## IrSi in Pnma, Ta diffusion via vacancies, Ir-substitutional, in a pair with V_Ir, axes chosen so that c > a > b
r2SCAN meta-GGA results
remark: not checked against measurements
Eb(solute–vacancy), with Eb > 0 for attraction: 0.17 eV

## RuAl in Pm-3m, Sb diffusion via vacancies, starting from an Sb_Ru–V_Ru pair, whose minimum-energy arrangement puts Sb on the Al sublattice
PBEsol on r²SCAN geometries results
remark: not checked against measurements; may not be converged with the cell's size; the host rearranges differently round the pair and the lone vacancy
Eb(solute–vacancy), with Eb > 0 for attraction: 0.63 eV

## Ti2CN in I41/amd, Au diffusion via vacancies, atomically ordered alloy, impurity substituting for titanium and paired with a vacant titanium site
optB86b-vdW on r²SCAN geometries results
remark: not checked against measurements; the host rearranges differently round the pair and the lone vacancy
Eb(solute–vacancy), with Eb > 0 for attraction: 0.76 eV

## ScAl in Pm-3m, Mn diffusion via vacancies, substituting for Sc, as a complex with a vacant Sc site
PBEsol on r²SCAN geometries results
remark: not checked against measurements
Eb(solute–vacancy), with Eb > 0 for attraction: 0.15 eV

## V2N in P-31m, Mo diffusion via vacancies, substituting for V, as a complex with a vacant V site
r2SCAN meta-GGA results
remark: not checked against measurements
Eb(solute–vacancy), with Eb > 0 for attraction: 0.24 eV

## MoN in Pnma, Mg diffusion via vacancies, on the Mo site, paired with a V_Mo, axes b < c < a
r2SCAN meta-GGA results
remark: not checked against measurements; the perfect host can distort, which makes this less sure; a structure wasn't relaxed in its final electronic state
Eb(solute–vacancy), with Eb > 0 for attraction: 0.35 eV

## Ta2AlC in P63/mmc, Be diffusion via vacancies, substituting for Al, as a complex with a vacant Al site
optB86b-vdW on r²SCAN geometries results
remark: not checked against measurements
Eb(solute–vacancy), with Eb > 0 for attraction: -0.06 eV

## OsAl in Pm-3m, Re migration by the vacancy mechanism, on Al's site, paired with a vacancy of Al
PBEsol on r²SCAN geometries results
remark: not checked against measurements; in the lowest pair an atom of Os has filled the Al vacancy and left its own site empty
Eb(solute–vacancy), with Eb > 0 for attraction: 0.41 eV

## Ti2AlN in P63/mmc, In diffusion via vacancies, substituting for Al, as a complex with a vacant Al site
PBEsol on r²SCAN geometries results
remark: not checked against measurements
Eb(solute–vacancy), with Eb > 0 for attraction: 0.14 eV

## CuAl2 in I4/mcm, Re diffusion via vacancies, substituting for Al, as a complex with a vacant Al site
PBEsol on r²SCAN geometries results
remark: not checked against measurements
Eb(solute–vacancy), with Eb > 0 for attraction: 0.16 eV

## NbB2 in P6/mmm, Al diffusion via vacancies, substituting for Nb, as a complex with a vacant Nb site
PBEsol on r²SCAN geometries results
remark: not checked against measurements
Eb(solute–vacancy), with Eb > 0 for attraction: 0.05 eV

## NiSi2 in Fm-3m, Ir migration by the vacancy mechanism, on Ni's site, paired with a vacancy of Ni
r2SCAN meta-GGA results
remark: not checked against measurements
Eb(solute–vacancy), with Eb > 0 for attraction: 0.00 eV

## NbSi2 in P6222, V migration by the vacancy mechanism, on Nb's site, paired with a vacancy of Nb
r2SCAN meta-GGA results
remark: not checked against measurements
Eb(solute–vacancy), with Eb > 0 for attraction: 0.10 eV

## TaSi2 in P6222, Sc migration by the vacancy mechanism, on Ta's site, paired with a vacancy of Ta
optB86b-vdW on r²SCAN geometries results
remark: not checked against measurements
Eb(solute–vacancy), with Eb > 0 for attraction: 0.12 eV

## NbAl3 in I4/mmm, K diffusion via vacancies, substituting for Al, as a complex with a vacant Al site
PBEsol on r²SCAN geometries results
remark: not checked against measurements
Eb(solute–vacancy), with Eb > 0 for attraction: 0.36 eV

## Mo3Al in Pm-3n, Cu diffusion via vacancies, substituting for Mo, as a complex with a vacant Mo site
RPBE on r²SCAN geometries results
remark: not checked against measurements
Eb(solute–vacancy), with Eb > 0 for attraction: 0.73 eV

## Pd2Si in P-62m, Ag migration by the vacancy mechanism, on Pd's site, paired with a vacancy of Pd
PBEsol on r²SCAN geometries results
remark: not checked against measurements
Eb(solute–vacancy), with Eb > 0 for attraction: 0.06 eV

## ZrB2 in P6/mmm, Mg diffusion via vacancies, substituting for Zr, as a complex with a vacant Zr site
optB86b-vdW on r²SCAN geometries results
remark: not checked against measurements; may not be converged with the cell's size
Eb(solute–vacancy), with Eb > 0 for attraction: -0.28 eV

## W2C in P-31m, La diffusion via vacancies, substituting for W, as a complex with a vacant W site
RPBE on r²SCAN geometries results
remark: not checked against measurements
Eb(solute–vacancy), with Eb > 0 for attraction: 2.13 eV

## Ti3SiC2 in P63/mmc, Li diffusion via vacancies, substituting for Si, as a complex with a vacant Si site
optB86b-vdW on r²SCAN geometries results
remark: not checked against measurements
Eb(solute–vacancy), with Eb > 0 for attraction: -0.04 eV

## Ru2Al3 in I4/mmm, Mn diffusion via vacancies, substituting for Al, as a complex with a vacant Al site
PBEsol on r²SCAN geometries results
remark: not checked against measurements
Eb(solute–vacancy), with Eb > 0 for attraction: -0.04 eV

## Nb4N3 in I4/mmm, Ta migration by the vacancy mechanism, on Nb's site, paired with a vacancy of Nb
RPBE on r²SCAN geometries results
remark: not checked against measurements
Eb(solute–vacancy), with Eb > 0 for attraction: 0.08 eV

## Ni2Al3 in P-3m1, Co diffusion via vacancies, substituting for Al, as a complex with a vacant Al site
PBEsol on r²SCAN geometries results
remark: not checked against measurements; the host rearranges differently round the pair and the lone vacancy; in the lowest pair an atom of Ni has filled the Al vacancy and left its own site empty
Eb(solute–vacancy), with Eb > 0 for attraction: 0.54 eV

## IrO2 in P42/mnm, Sn diffusion via vacancies, substituting for Ir, as a complex with a vacant Ir site
optB86b-vdW on r²SCAN geometries results
remark: not checked against measurements; a structure wasn't relaxed in its final electronic state
Eb(solute–vacancy), with Eb > 0 for attraction: 0.03 eV

## TiSi2 in Cmcm, Li diffusion via vacancies, replacing silicon, paired with a silicon vacancy, with a < c < b
RPBE on r²SCAN geometries results
remark: not checked against measurements
Eb(solute–vacancy), with Eb > 0 for attraction: -0.21 eV

## V2AlC in P63/mmc, In diffusion via vacancies, substituting for Al, as a complex with a vacant Al site
PBEsol on r²SCAN geometries results
remark: not checked against measurements
Eb(solute–vacancy), with Eb > 0 for attraction: 0.17 eV

## Ni3Si in Pm-3m, Li diffusion via vacancies, substituting for Ni, as a complex with a vacant Ni site
r2SCAN meta-GGA results
remark: not checked against measurements
Eb(solute–vacancy), with Eb > 0 for attraction: 0.05 eV

## HfN in Fm-3m, Rh migration by the vacancy mechanism, on Hf's site, paired with a vacancy of Hf
PBEsol on r²SCAN geometries results
remark: not checked against measurements
Eb(solute–vacancy), with Eb > 0 for attraction: -0.05 eV

## Ti2AlC in P63/mmc, In diffusion via vacancies, substituting for Al, as a complex with a vacant Al site
r2SCAN meta-GGA results
remark: not checked against measurements
Eb(solute–vacancy), with Eb > 0 for attraction: 0.11 eV

## HfC in Fm-3m, Au migration by the vacancy mechanism, on C's site, paired with a vacancy of C
optB86b-vdW on r²SCAN geometries results
remark: not checked against measurements
Eb(solute–vacancy), with Eb > 0 for attraction: 0.16 eV

## RuSi in Pm-3m, Zn migration by the vacancy mechanism, on Ru's site, paired with a vacancy of Ru
PBEsol on r²SCAN geometries results
remark: not checked against measurements
Eb(solute–vacancy), with Eb > 0 for attraction: 0.19 eV

## Mo3Si in Pm-3n, Cd migration by the vacancy mechanism, on Mo's site, paired with a vacancy of Mo
PBEsol on r²SCAN geometries results
remark: not checked against measurements
Eb(solute–vacancy), with Eb > 0 for attraction: 1.65 eV